compound  system  theory  remark  distance between Cr and its nearest neighbor Se in the +1 charge state [Å]  off-center displacement of Cr (charge state +1) [Å]
α-As2Se3  Cr incorporated on the As sublattice, on the 4e site with 3 Se neighbours at a mean 2.42 Å  r2SCAN+rVV10  this charge state isn't settled  2.35  0.28